Compound; Space group; System; measured; Theory; Remark; Result
(010)-oriented monoclinic LiSbS surface; P2_1/m; film 6.5 angstroms in thickness; -; r2SCAN; -; "avg. NN distance rNN 2.418 Å; film thickness measured between the outermost atomic centers 4.421 Å; separation of the closest pair of atoms 2.396 Å"
tetragonal PdFeP; P4/nmm; -; -; r²SCAN+rVV10; -; enthalpy of formation -0.38 eV per atom
NbMo2SSe5; Cm; sheet, 1 layer; -; vdW-DF2; -; electron work function 5.69 eV
BaAl2S2Se2; Cccm; -; -; PBEsol; -; "harmonic mean of the directional hole effective masses 0.681 m_e; Hill shear modulus 19.16 GPa; isotropic Young's modulus in the Voigt–Reuss–Hill (VRH) scheme 48.36 GPa; polycrystalline Poisson's ratio ν (Hill average) 0.262; aggregate compressional wave velocity VP 4.019 km/s; transverse sound velocity vt of the polycrystalline aggregate 2.281 km/s"
YBi3O4Se2; Amm2; -; -; HSE03+SOC; -; theoretical energy band gap 1.30 eV
ScGeTe4; Cmc21; sheet, 1 layer; -; r²SCAN+rVV10; -; near-Fermi-level density of states (DOS, window half-width ≈ 0.2 eV) 0.380 states/eV per atom
tetragonal Al3Co4Ta; I4/mmm; -; -; EAM (force field); -; "elastic stiffness c11 150.3 GPa; elastic stiffness c12 20.92 GPa; elastic stiffness c13 99.72 GPa; elastic stiffness c33 151.0 GPa; elastic stiffness c44 49.28 GPa"
(010)-oriented monoclinic IrSbAs surface; P2_1/c; film 9.5 angstroms in thickness; -; r2SCAN; -; "avg. NN distance rNN 2.470 Å; film thickness measured between the outermost atomic centers 8.219 Å; separation of the closest pair of atoms 2.333 Å"
orthorhombic RuCuNiPt; Imm2; -; -; r²SCAN-L; doubtful; near-Fermi-level density of states (DOS, window half-width ≈ 0.4 eV) 1.354 states/eV per atom
Y3Bi2S; P-3m1; -; -; HSE06; -; theoretical energy band gap 0.00 eV
orthorhombic CdMg2CaTeSe3; Immm; -; -; HSE06; -; electron band mass 0.30 m_e
triclinic Ga2AlZn3Au3Ti3; P-1; -; -; PET-OMAD-S (machine-learned potential); -; "Hill shear modulus 47.62 GPa; isotropic Young's modulus in the Voigt–Reuss–Hill (VRH) scheme 126.7 GPa; highest Γ-point phonon frequency of the simulation cell 337.3 cm-1; energy of mixing ΔE_mix (reference states: TiAuZnGa and TiAuZnAl, both in space group Pmmm) 0.913 meV per atom; polycrystalline Poisson's ratio ν (Hill average) 0.330; aggregate compressional wave velocity VP 4.353 km/s"
Sr2Rh3Sn; R-3m; -; -; SG4; -; near-Fermi-level density of states (DOS, window half-width ≈ 0.4 eV) 0.682 states/eV per atom
(0001)-oriented rhombohedral Al3Ag2 surface; R-3m; film 10.8 angstroms in thickness; -; HSE06; -; near-Fermi-level density of states (DOS, window half-width ≈ 0.2 eV) 0.332 states/eV per atom
chalcopyrite InAgSe2; -; substitutional Hg impurity at the In site, 1 out of 10; undoped InAgSe2 (chalcopyrite, I-42d): band gap 1.24 eV; r2SCAN; -; "theoretical largest eigenvalue gap in the neighborhood of the Fermi level 0.346 eV; theoretical energy separation between the highest filled and lowest empty states 0.000 eV"
TiNiAg; I4mm; (110) surface, 13.4 Å film; -; HSE06; -; near-Fermi-level density of states (DOS, window half-width ≈ 0.2 eV) 0.398 states/eV per atom
ZrTi3V8; P3m1; Hf substituting for Ti (next to 1 Ti, 12 V and 3 Zr), 1 in 9; -; r2SCAN; -; "a 5.073 Å; c-axis lattice parameter 8.217 Å; mean dopant-site bond length (CN = 16) 3.072 Å; ΔV_atom/V_atom 0.829 %"
MgHfBi; P4/nmm; (100) surface, 8.7 Å film; -; vdW-DF3-opt1; -; electron work function 4.12 eV
Ba2SrCl6; Immm; (100) surface, 10.1 Å film; -; MS-PBEl; -; conduction band minimum below the vacuum level 0.92 eV
monoclinic V2ZrHf2Se10; C2/m; -; -; SevenNet-0 (machine-learned potential); doubtful: it includes the strain energy of another functional's geometry; enthalpy of formation -1.05 eV per atom
(10-10)-oriented hexagonal NaICl2 surface; P6_3/mmc; film 7.6 angstroms in thickness; -; vdW-DF3-opt2; -; ionisation energy 6.23 eV
monoclinic CuB2C8N8; C2/m; -; -; LDA; -; net spin moment 0.05 μ_B/atom
Mn2GeI6; -; neutral Mn-on-Ge antisite in a sheet, 36-atom cell; -; HSEsol; not the ground state; conduction band minimum below the vacuum level 3.10 eV
V2TiSe6; -; neutral Ti-on-vanadium antisite in a sheet, supercell of 27 atoms; -; r2SCAN; doubtful; electron work function 5.70 eV
Ag2GaAl4; R-3m; -; -; SevenNet-0 (machine-learned potential); -; "Hill shear modulus 15.82 GPa; isotropic Young's modulus in the Voigt–Reuss–Hill (VRH) scheme 44.40 GPa; elastic stiffness c11 89.44 GPa; elastic stiffness c12 61.92 GPa; elastic stiffness c13 71.62 GPa; elastic stiffness c33 115.2 GPa"
(11-20)-oriented rhombohedral Zn2HgS2Se surface; R3m; film 5.9 angstroms in thickness; -; MACE-MPA-0 (machine-learned potential); -; specific surface energy 0.20 J m-2
(100)-oriented tetragonal Cu2CaGeSe4 surface; I-42m; film 6.1 angstroms in thickness; -; PBEsol; -; specific surface energy 0.60 J m-2
LaAg5Zn7; C2; neutral Zn vacancy (next to 4 Ag, 2 La and 6 Zn), 26-atom cell, from the pure elements; -; r2SCAN; -; defect formation energy 0.35 eV
CsMg2Zn2As3; Pmmm; neutral He interstitial, 32-atom cell, from the pure elements; -; r²SCAN+D3(BJ)-ATM; -; defect formation energy 0.63 eV
tetragonal RhCo5Mn2Ti8; I4/mmm; -; -; PBEsol; -; "mass density 7.193 g/cm^3; avg. NN distance rNN 2.526 Å; a 4.195 Å; c-axis lattice parameter 23.36 Å; average distance between Rh and its 14 nearest neighbours 2.749 Å; average distance between Co and its 14 nearest neighbours 2.727 Å"
(110)-oriented tetragonal Al5Cu4Rh surface; P4/m; film 18.6 angstroms in thickness; -; r2SCAN; -; "avg. NN distance rNN 2.524 Å; film thickness measured between the outermost atomic centers 17.50 Å; separation of the closest pair of atoms 2.449 Å"
Na3ScF6; P21/c; (001) surface, 16.2 Å film; -; r²SCAN+D3(BJ); -; ionisation energy 7.92 eV